Simulation summary

Sb_Mo in 2H-molybdenum disulphide was studied in DD-RSH-CAM (remark: this charge state isn't settled), where its r_min(Sb–S), charge state q = -3 equals 2.55 Å and its off-center distance of the Sb dopant, charge state -3 equals 0.04 Å.
Sb_S in wurtzite cadmium sulphide was studied in DD-RSH-CAM, where its r_min(Sb–S), charge state q = +3 equals 2.46 Å, its off-center distance of the Sb dopant, charge state +3 equals 2.02 Å, its r_min(Sb–Cd), charge state q = +1 equals 2.80 Å, its off-center distance of the Sb dopant, charge state +1 equals 0.06 Å, its r_min(Sb–Cd), charge state q = 0 equals 2.73 Å and its off-center distance of the Sb dopant, charge state 0 equals 0.07 Å.
Within HSE06, antimony adatom on free-standing single-layer 1T-PtS2 (remark: such sites, shapes and spins missed their lab check) is found to have a separation between the Sb atom and its closest neighbour, S, for q = -1 of 2.33 Å and a Bader charge on Sb (q = -1) of 0.96 e.